DFT results

With DFT-r2SCAN, we obtain for an AuCu3-type Tl$_3$Y(111) slab (space group Pm$\bar{3}$m) (slab thickness = 10.8 Å) (remark: doubtful) a density of states within about 0.2 eV of the Fermi level of 0.601 states/eV per atom.

Calculations on a neutral hydrogen self-interstitial in RaHN (space group I4mm) (24-atom supercell, referenced to the pure elements) with DFT-PBEsol yield a defect formation energy of 1.41 eV.

Calculations on a ScCeSi(001) slab (space group I4/mmm) (slab thickness = 7.8 Å) with DFT-PBEsol (remark: doubtful) yield a net moment of 0.53 μB per atom.

Calculations on a neutral vacant tellurium site (site 1 of 3) in Cd$_4$STe$_3$ (space group R3m) (32-atom supercell, referenced to the pure elements) with DFT-r2SCAN yield a defect formation energy of 2.95 eV.

With HSEsol, we obtain for the (11-20) surface of HfTe (space group P-6m2) (9.2 Å film) a work function of 3.71 eV.

Calculations on a neutral B vacancy (next to 4 N) in B3N2As (space group I-4m2) (30-atom cell, from the pure elements) with WC (remark: doubtful: it includes the strain energy of another functional's geometry) yield a defect formation energy of -0.34 eV.

With PBEsol+SOC, we obtain for a phosphorus atom occupying a selenium lattice site in AlNaSe$_2$ (space group I$\bar{4}$2d) (1 out of 16) a net spin moment of the cell of 0.998 μB, a largest spin moment on one atom of 0.317 μB and a largest orbital moment on one atom, in size of 0.001 μB.

Calculations on a scandium atom occupying a lithium lattice site in ferroelectric TaLiO$_3$ (space group R3c) (1 out of 8) with PET-OMat-S (machine-learned potential) yield a substitution energy of -0.47 eV.

Calculations on Sb substituting for Te in Hf2Se3Te (space group C2/m) (1 in 4) with HSE06+D3(BJ) yield a density of states within about 0.4 eV of the Fermi level of 0.126 states/eV per atom.

Calculations on Ca3NbVO8 (space group Cm) with DFT-PBEsol yield a volume of 13.7 Å³ per atom.

With DFT-r2SCAN, we obtain for a Mg$_2$C$_3$(100) slab (space group C2/m) (slab thickness = 4.7 Å) a surface energy of 1.43 J/m².

Calculations on the (100) surface of NaCd2InS4 (space group I-42m) (6.0 Å film) with DFT-HSE06 yield a mean distance to the nearest neighbour of 2.463 Å, a distance between the film's outermost nuclei of 5.791 Å and a shortest distance between two atoms of 2.400 Å.